{"compound": "first activated complex formed as H₃PO₄ splits the silicon–oxygen bond of SiF₃-OSi(OH)₃ (a cluster mimicking SiO₂) in aqueous solution", "system": "2 further explicit waters, etchant at 1 mol/L, associative path; at this point: Si-O forms", "method": "B3LYP-D4/C-PCM", "d(Si–O) for the bond to the leaving group [angstrom]": 1.607, "abs(ν_imag) [cm⁻¹]": 155, "internuclear distance of the nascent Si–O bond [angstrom]": 2.263, "angle between the incoming and leaving groups at the reaction center [deg]": 82}
{"compound": "dimerized Si(100)-(2×1) with one terminal Si-F bond per dimer atom", "system": "etch step (*Si)2(*SiF)SiF → the surface without it + SiF2(g) (SiF2 leaving, with its neighbour's F; biaxially strained by +2%), 1.23 nm² cell", "method": "r2SCAN+rVV10", "ΔE_ZPE‡ [eV]": -0.11}
{"compound": "the product complex of the gas-phase ligand exchange RhHCl2 + AlH3 → RhH2Cl + AlH2Cl", "system": "triplet", "method": "PW6B95-D3(BJ)//ωB97X-D3(BJ)", "remark": "not checked against measurements", "298 K enthalpy referenced to the isolated reactants [kJ/mol]": -215.8}
{"compound": "molybdenum", "space_group": "Im3̄m", "system": "B-N interstitial pair, 108-site supercell, 2.45 Å apart, sharing 1 host neighbour, B beside 6 Mo, N beside 4 Mo", "method": "RPBE on rescaled r2SCAN geometries", "remark": "not checked against measurements; the interaction reaches far, so further shells and periodic images may matter", "binding energy Eb (positive values indicate an attractive interaction) [eV]": -0.506}
{"compound": "layered hexagonal (held flat) AlN with Ca on 16.7% of the cation sites and Ti on 16.7% of the cation sites", "system": "clamped to the wurtzite phase's (0001) plane at -2% biaxial strain, one quasi-random Al32Ca8Ti8N48 cell", "method": "r2SCAN+rVV10", "ECN(N)": 3.1, "average bond length lav of N [angstrom]": 1.838}
{"compound": "ordered Hf₀.₅Zr₀.₅O₂", "space_group": "Pc", "system": "substitutional fluorine impurity at the oxygen site complexed with a substitutional yttrium impurity at the hafnium site, polar orthorhombic phase, Hf and Zr in alternate (001) planes, charge -1, spin 1/2, on the O site with 1 Hf and 2 Zr at a mean 2.11 Å, about C1 symmetry, nucleus: Zr with 6 O at 2.11 to 2.39 Å and 1 F at 2.18 Å, with the most spin", "method": "PBEsol on HSE06 geometries", "remark": "hardly checked against measurements for such a metal; this charge is never the stable one; the orbital term is left out, and may be large; the isotropic part lacks core polarization", "anisotropic component (A∥ − A_iso)/2 of the ⁹¹Zr hyperfine tensor [MHz]": -11.7}
{"compound": "reconstructed clean monoclinic HfO₂(001) in which each replaced O then gave way to 2 F, at 0.9 per nm²", "system": "recoil ejection of HfF from the surface, kick along the outward normal to the group HfF as a whole with ligands that it shared with its neighbours, which has 6 Hf-O and 1 F-Hf bonds to the surface and whose Hf lies 1.42 Å below the highest atom, 1.06 nm² cell at 0 K, one trajectory after a recoil of 23.85 eV, the departing fragment being the kicked atoms with any ligands that hung on them, less any that have broken away", "method": "r2SCAN molecular dynamics", "drag-back force on the escaping fragment at 315.27 fs [eV/Å]": -0.74}
{"compound": "Ru(0001) surface with a 1/4 ML p(2×2) oxygen adlayer in hcp hollow sites", "system": "surface O atom (bonded to Ru, and to Si of the adsorbate; 0.9 Å above the adsorbate-free surface's top heavy atom) beside intact adsorbed SiH2, coverage 0.99 per nm²", "method": "PBEsol ΔSCF on r2SCAN+rVV10 geometries", "remark": "its lab check passed, but had no case like this; a bond of the surface opens", "O 1s binding energy (referenced to the Fermi level, calibrated to one measured line) [eV]": 529.21}